Computed values

r2SCAN+U shifted to the HSE06 gap run on CrV2MoO6 in R3 finished: theoretical excess of the optical onset over the energy gap = 0.16 eV, direct optical absorption onset E_onset at 10 μm⁻¹ = 2.44 eV, α at 589 nm (direct transitions only) = 0.00 per μm, maximum theoretical PV efficiency for a 0.5-micrometer-thick absorber (direct absorption only) = 13.6 %
r2SCAN shifted to the HSE06 gap run on tetragonal Sr10CuRu4O20 in I4/m finished: theoretical excess of the optical onset over the energy gap = 0.11 eV, direct optical absorption onset E_onset at 10 μm⁻¹ = 1.13 eV, α at 589 nm (direct transitions only) = 19 per μm, maximum theoretical PV efficiency for a 0.5-micrometer-thick absorber (direct absorption only) = 24.4 %
r2SCAN+rVV10 shifted to the HSE06 gap run on Sr3SiO in Pnma finished: theoretical excess of the optical onset over the energy gap = 0.05 eV, direct optical absorption onset E_onset at 10 μm⁻¹ = 1.37 eV, α at 589 nm (direct transitions only) = 24 per μm, maximum theoretical PV efficiency for a 0.5-micrometer-thick absorber (direct absorption only) = 22.8 %
r2SCAN+rVV10 shifted to the HSE06 gap run on C20H8CoN6S8 in P-1 finished: theoretical excess of the optical onset over the energy gap = 0.05 eV, direct optical absorption onset E_onset at 10 μm⁻¹ = 1.26 eV, α at 589 nm (direct transitions only) = 2.0 per μm
r2SCAN+rVV10 shifted to the HSE06 gap run on monoclinic BaSn2GeBr8 in P2/m finished: theoretical excess of the optical onset over the energy gap = 0.47 eV, direct optical absorption onset E_onset at 10 μm⁻¹ = 2.98 eV, α at 589 nm (direct transitions only) = 0.00 per μm, maximum theoretical PV efficiency for a 0.5-micrometer-thick absorber (direct absorption only) = 5.3 %
r2SCAN+U shifted to the HSE06 gap run on monoclinic CoMnFe(PO4)3 in Pm finished: theoretical excess of the optical onset over the energy gap = 0.22 eV, direct optical absorption onset E_onset at 10 μm⁻¹ = 3.04 eV, α at 589 nm (direct transitions only) = 0.00 per μm, maximum theoretical PV efficiency for a 0.5-micrometer-thick absorber (direct absorption only) = 9.9 %
r2SCAN+U+rVV10 shifted to the HSE06 gap run on CoO2 in C2/m finished: theoretical excess of the optical onset over the energy gap = 0.67 eV, direct optical absorption onset E_onset at 10 μm⁻¹ = 2.90 eV, α at 589 nm (direct transitions only) = 0.00 per μm, maximum theoretical PV efficiency for a 0.5-micrometer-thick absorber (direct absorption only) = 4.7 %
r2SCAN shifted to the HSE06 gap + SOC run on orthorhombic ordered Sr0.25Ca0.75Te in Cmmm finished: theoretical excess of the optical onset over the energy gap = 1.02 eV, direct optical absorption onset E_onset at 10 μm⁻¹ = 3.33 eV, α at 589 nm (direct transitions only) = 0.00 per μm, maximum theoretical PV efficiency for a 0.5-micrometer-thick absorber (direct absorption only) = 2.7 %
r2SCAN+U+rVV10 shifted to the HSE06 gap run on triclinic NaMnBr5 in P-1 finished: theoretical excess of the optical onset over the energy gap = 0.24 eV, direct optical absorption onset E_onset at 10 μm⁻¹ = 0.82 eV, α at 589 nm (direct transitions only) = 31 per μm, maximum theoretical PV efficiency for a 0.5-micrometer-thick absorber (direct absorption only) = 12.1 %
r2SCAN+rVV10 shifted to the HSE06 gap run on orthorhombic NaAuNpSe3 in Cmcm finished: theoretical excess of the optical onset over the energy gap = 0.47 eV, direct optical absorption onset E_onset at 10 μm⁻¹ = 1.95 eV, α at 589 nm (direct transitions only) = 13 per μm, maximum theoretical PV efficiency for a 0.5-micrometer-thick absorber (direct absorption only) = 19.8 %
r2SCAN shifted to the HSE06 gap run on rhombohedral Li3PdF6 in R-3 finished: theoretical excess of the optical onset over the energy gap = 0.02 eV, direct optical absorption onset E_onset at 10 μm⁻¹ = 2.22 eV, α at 589 nm (direct transitions only) = 0.00 per μm, maximum theoretical PV efficiency for a 0.5-micrometer-thick absorber (direct absorption only) = 7.8 %
r2SCAN shifted to the HSE06 gap run on Dy3SbO3 in C2/m (remark: 4f levels left out) finished: theoretical excess of the optical onset over the energy gap = 0.67 eV, direct optical absorption onset E_onset at 10 μm⁻¹ = 1.76 eV, α at 589 nm (direct transitions only) = 12 per μm, maximum theoretical PV efficiency for a 0.5-micrometer-thick absorber (direct absorption only) = 15.2 %